DFT results

Formula & Space group & System & Theory & Result \\
\hline
InV2O4 & No. 141 & - & r2SCAN+U & mean atomic volume 11.7 Å³ per atom \\
Co2MnO5(OH) & Pmn21 & (010) surface & r2SCAN & work function Φ 6.40 eV \\
AlWO2Cl4 & No. 12 & - & r2SCAN+U+rVV10 & mean atomic volume 18.6 Å³ per atom \\
C14H6N6Se & No. 1 & - & G0W0@r2SCAN, before the exciton & computed fundamental gap from G0W0 without electron–hole interaction 1.67 eV \\
In2AlN2 & No. 81 & - & r2SCAN & theoretical density 6.14 g/cm3; energy relative to competing phases 57 meV/atom; cohesive energy (E_coh) 4.23 eV per atom; density of states at the Fermi level 0.09 per eV per atom \\
Cu2CdGeTeSe3 & No. 8 & - & HSE06 with spin-orbit coupling & difference between the direct and fundamental band gaps (HSE06+SOC) 0.00 eV; spin–orbit lowering of the HSE06 gap Eg 0.12 eV \\
(103)-oriented Fe3Co2Be surface & No. 123 & - & r2SCAN & surface energy σ 2.49 J/m^2 \\
LiMn2Ga & No. 123 & - & r2SCAN & mean atomic volume 14.4 Å³ per atom \\